{"compound": "C4H14Br4N2Pb", "space_group": "P-1", "system": "(-111) surface, ending in Br over HBr, 4 H, H2Br, H, C, HBr, N and C2NH3", "method": "r2SCAN+rVV10", "surface energy σ [J m⁻²]": 0.23}
{"compound": "Magnéli phase V4O7", "system": "(214) face, outermost layer 1.5 O (out of 2 O), subsurface 0.5 O (out of 2 O) and V4O3", "method": "DFT (r2SCAN)", "surface energy σ [J m⁻²]": 1.18}
{"compound": "LaCrTeO6", "space_group": "P-31c", "system": "(10-10) surface, ending in Cr (out of CrTe) over half a plane of O, half a plane of O, Te (out of CrTe) and La2O4", "method": "r2SCAN+U", "surface energy σ [J m⁻²]": 1.29}
{"compound": "La2Te", "space_group": "I4/mmm", "system": "(103) surface, ending in half a plane of La over Te", "method": "r2SCAN+rVV10", "surface energy σ [J m⁻²]": 0.99}
{"compound": "Al2CS", "space_group": "I-42d", "system": "(001) face, outermost layer half a layer of Al, subsurface CS", "method": "DFT (r2SCAN)", "surface energy σ [J m⁻²]": 2.54}
{"compound": "Ce3Al2I2", "space_group": "C2/m", "system": "(001) surface, ending in I over I and Ce", "method": "r2SCAN+rVV10", "surface energy σ [J m⁻²]": 0.33}
{"compound": "La2SiO4Se", "space_group": "Pbcm", "system": "(001) face, outermost layer half a layer of LaSe, subsurface O", "method": "DFT (r2SCAN)", "surface energy σ [J m⁻²]": 0.88}
{"compound": "Y6PtSe5", "space_group": "C2/m", "system": "(010) surface, ending in Se over Se and 2 Y", "method": "DFT (r2SCAN)", "surface energy σ [J m⁻²]": 0.88}